DFT results

crystal; space group; system; theory; remark; smallest-magnitude principal component of the carbon-13 HFC tensor [MHz]; middle principal component of the carbon-13 HFC tensor (ordered by magnitude) [MHz]; largest-magnitude principal component of the carbon-13 HFC tensor [MHz]; core-polarization correction to the ¹³C Fermi-contact hyperfine coupling [MHz]
C; Fd-3m; Be on C's site next to Si on C's site, charge -1, spin 1/2, about C3v symmetry, nucleus: C with 4 C at 1.54 to 1.56 Å, 4.23 Å from the atom with the most spin, mean of 3 alike; DFT-HSE06; -; 6.87; 7.17; 8.90; -0.16
4H-carborundum; -; interstitial Rh atom (Rhᵢ), 4H polytype, charge +1, spin 1, about C3v symmetry, nucleus: C with 4 Si at 1.87 to 1.99 Å and 1 Rh at 2.32 Å, 2.32 Å from the atom with the most spin, mean of 3 alike; DFT-HSE06; the ground state is unsure; 23.6; 23.9; 37.8; -3.81